{"formula": "polar orthorhombic (Pca21) Hf0.5Zr0.5O2 with La on 6.25% of the cation sites and Ta on 6.25% of the cation sites", "case": "stress-free, one quasi-random Hf14Zr14La2Ta2O64 cell, uniform polarization reversal through the tetragonal structure", "xc": "LDA", "remark": "the same calculation in r2SCAN+rVV10 missed its lab check; real films switch at far lower fields", "intrinsic Ec from the steepest slope of the path (forward) [MV/cm]": 10.5, "theoretical intrinsic coercivity from the steepest slope of the polarization-reversal path, backward [MV/cm]": 11.9}
{"formula": "HCOOH* → HCOO* + H* on Mo(110) precovered with 8.9 Cl/nm²", "case": "1.12 nm² surface supercell", "xc": "RPBE//rev-vdW-DF2", "remark": "the layer rearranges into a higher form than its reference, and a lower one may exist", "transition-state energy relative to the adsorbed reactant [eV]": 1.38, "reverse activation barrier from the separately adsorbed products [eV]": 0.54}